Crystal  System  Functional  Remark  log10 of the rate constant in s⁻¹ at 400 °C  log10 of the rate constant in s⁻¹ at 600 °C  log10 of the rate constant in s⁻¹ at 800 °C  log10 of the rate constant in s⁻¹ at 1000 °C
Si(001)-(2×1)-H surface  reaction Sn (second layer) + Si (top layer) → Sn (top layer) + Si (second layer) (direct exchange between the top two layers; the two bonded atoms swap places directly, with no adatom or vacancy to help), 2.36 nm² surface cell  transition-state theory on rev-vdW-DF2//r2SCAN+rVV10  not checked against measurements  -6.3  -1.7  1.3  3.3